DFT results

Calculations on pyrochlore Lu$_{2}$V$_{2}$O$_{7}$ in Fd$\bar{3}$m, cubic (in the ferromagnetic phase) with WC yield a magnetic moment of 0.18 μB/atom. Measurements on Lu2V2O7 (pyrochlore, Fd-3m) find a saturation moment per atom of 0.169 μB (4.2 K).

Calculations on CdHgS$_{2}$ in P4/mmm, tetragonal with MACE-MPA-0 (machine-learned potential) yield an elastic constant C44 of 25.05 GPa, a Poisson's ratio (Hill average) of 0.340, a longitudinal speed of sound in a polycrystal of 3.720 km/s, a transverse speed of sound in a polycrystal of 1.831 km/s and an elastic Debye temperature of 220.1 K.